Crystal & Space group & Case & Theory & Migration barrier for Na by vacancies, by a learned potential [eV] & Migration barrier for Na by vacancies in all three directions, by a learned potential [eV] \\
\hline
rhombohedral Al1 H6 K1 Na2 & R3, no. 146 & ion: Na, by: vacancy & the learned potential PET-MAD (on structures that it relaxed and DFT didn't) & 0.36 & 0.36 \\